{"compound": "[Ca(NO₃)(OH)(H₂O)₅] in water", "system": "distorted pentagonal bipyramidal, singlet, ligand bound by 1 O; ligand, in any protonation state: nitrate", "method": "B3LYP-D4/C-PCM with no outer waters", "O–H bond length of the H with the most positive partial charge [Å]": 0.970, "ZPE [kJ/mol]": 381.4, "calcium coordination number (CN)": 7}